DFT results

Compound  Case  Functional  Remark  Dissociation energy for loss of one atom as an isolated adatom [eV]
6-atom Au cluster on the bare InP(110) surface  lowest form found, unreacted with the surface  rev-vdW-DF2  the same calculation in r2SCAN+rVV10 missed its lab check; may include a change of the surface itself; rests on an intact structure that is metastable against reacting with the surface; the flat form isn't level  0.68
a 3-atom Mn cluster on α-cristobalite SiO2(101) with 4.9 F per nm²  lowest form found, unreacted with the surface  r2SCAN+rVV10  this method missed its lab check; rests on an intact structure that is metastable against reacting with the surface  1.50
Mo4 cluster adsorbed on the clean (001) surface of monoclinic WO3  lowest form found, unreacted with the surface  rev-vdW-DF2  the same calculation in r2SCAN+rVV10 missed its lab check; an atom lies within the surface; may include a change of the surface itself; includes a change of depth between the clusters; rests on an intact structure that is metastable against reacting with the surface  -0.10
3-atom Ti nanocluster on adsorbate-free beta-Mo2N(001)  lowest form found, unreacted with the surface  r2SCAN+rVV10  this method missed its lab check; rests on an intact structure that is metastable against reacting with the surface; the slab's magnetism may be an artefact  0.77